Calculated properties

When Zn at the Al position (ZnAl) in alpha-AlF₃ is calculated with DFT-HSE06, the nearest-neighbor Zn-F distance (charge state +1) is 1.88 Å, the Zn off-site displacement, q = +1 is 0.00 Å, the nearest-neighbor Zn-F distance (charge state 0) is 1.87 Å, the Zn off-site displacement, q = 0 is 0.00 Å, the nearest-neighbor Zn-F distance (charge state -1) is 1.98 Å and the Zn off-site displacement, q = -1 is 0.00 Å.
When an Al atom (bonded to 1 O at 1.83 Å and 8 Ti at 2.67 to 3.16 Å; bonded to the added O; 4.1 Å into the electrode from the electrode's outer plane) at interstitial O (4.1 Å into the electrode from the electrode's outer plane) in a stack of (001)-oriented monoclinic HfO₂ between (001)-oriented Ti₃AlC electrodes is calculated with r²SCAN ΔSCF (remark: atoms' shifts narrowly missed their lab check; one small model of the interface; the stack's own moments are left out), the Fermi-level-referenced Al 2p binding energy (calibrated with one measured line) is 72.55 eV.
We ran PBEsol on HSE06 geometries on an O vacancy with added H (charge +1; 0.4 Å into the amorphous SiO2 from the interface; nearest its centre are H at 0.0 Å, Si at 1.5 Å and Zn at 1.9 Å) in a stack of amorphous SiO₂/amorphous InGaZnO₄ heterostructure (remark: atoms' shifts narrowly missed their lab check; one small model of the interface) and found that its change in initial-state O 1s binding energy caused by the defect at one atom 3.6 Å from its centre is 0.27 eV and its change in initial-state Zn 2p binding energy caused by the defect at one atom 3.7 Å from its centre is 0.29 eV.
We ran rev-vdW-DF2//r²SCAN+rVV10 on a rearranged form of amorphous SiO2 with free OH, after adsorbing 5.5 HCl per nm² (1.45 nm² cell) (remark: a rebuilt layer, which a real surface needn't reach; one patch of a glass that a learned potential made) and found that its ΔE_vac vs. the unmodified surface (referenced to the potential deep in the slab) is 0.29 eV.